When Ir on Au's site in Au (space group Fm-3m) is calculated with RPBE on r²SCAN geometries (remark: not checked against measurements), the solution energy of Ir relative to bulk Ir is 1.23 eV.